Within PBE0-D3(BJ)//ωB97X-D3(BJ), the gas-phase dissociation CoCp(CO) → Co(CO) + Cp (remark: not checked against measurements) is found to have a bond cleavage energy at 0 K of 3.84 eV.
Within ωB97M-V//ωB97X-D3(BJ), the gas-phase dissociation IrMe(CO)2 → Ir(CO)2 + CH3 (remark: not checked against measurements) is found to have a bond cleavage energy at 0 K of 2.24 eV.